We ran DFT-r2SCAN on ordered Hf₀.₅Ti₀.₅Zr₂N (C2/m) and found that its average nearest-neighbor distance around Ti (CN = 2) is 2.055 angstrom.
When TiNb₂C (Pmn2₁) is calculated with DFT-r2SCAN, the average nearest-neighbor distance around Ti (CN = 2) is 2.083 angstrom.